Q: What does PBEsol give for the (100) facet of HfZrO4 [P2_1] (film thickness 15.1 Å)?
A: The computed band gap is 3.49 eV.